the reaction Ru(C2H5)Cp(CO)2* → Ru(C2H4)Cp(CO)2* + H* on Ru(0001) / rev-vdW-DF2 / C-H distance in the transition state (breaking bond): 1.57 Å / magnitude of the transition state's imaginary frequency (rigid slab): 975 cm-1 / net Bader charge on the adsorbate in the transition state: -0.93 e / zero-point correction to the forward barrier: -0.19 eV